Computed values

InBAlN3 in No. 4 by PET-OMat-S+D3(BJ) (machine-learned potential) => lowest optical phonon at the zone centre (negative if imaginary) 141.4 cm⁻¹
In3Al3PSb5 in P3m1 by PET-MAD-S 1.6 (machine-learned potential) => lowest optical phonon at the zone centre (negative if imaginary) 25.81 cm⁻¹
Ga4B3P7 in Cm by PET-OMAD-S (machine-learned potential) => lowest optical phonon at the zone centre (negative if imaginary) 83.09 cm⁻¹
ZrTi3Se8 in C222 by SevenNet-l3i5 (machine-learned potential) => lowest optical phonon at the zone centre (negative if imaginary) -94.71 cm⁻¹
WTiCu2O6 in No. 148 by PET-MAD-S 1.6 (machine-learned potential) => lowest optical phonon at the zone centre (negative if imaginary) -99.71 cm⁻¹
Sc2GaAlO6 in R3 by SevenNet-l3i5 (machine-learned potential) => lowest optical phonon at the zone centre (negative if imaginary) 180.3 cm⁻¹
AlB2N3 in P63/mmc, at 6 GPa by SevenNet-l3i5+D3(BJ) (machine-learned potential) => lowest optical phonon at the zone centre (negative if imaginary) -441.7 cm⁻¹
AlGaNP in No. 25 by GGA-PBEsol => lowest optical phonon at the zone centre (negative if imaginary) 150.8 cm⁻¹
zinc-blende GaSb in F-43m, -2.4% uniaxial strain along [001], other dimensions held by PET-OMAD-S+D3(BJ) (machine-learned potential) => lowest optical phonon at the zone centre (negative if imaginary) 230.9 cm⁻¹
aluminium sulphide in No. 146 by GGA-PBEsol => lowest optical phonon at the zone centre (negative if imaginary) 78.53 cm⁻¹, mean electronic relative permittivity 5.333, long-wavelength refractive index (mean over directions) 2.309, birefringence (extraordinary less ordinary index) 0.045
HgI2, sheet by r²SCAN => lowest optical phonon at the zone centre (negative if imaginary) 21.11 cm⁻¹
AsSbSeTe2, 2D slab by GGA-PBE => lowest optical phonon at the zone centre (negative if imaginary) 26.98 cm⁻¹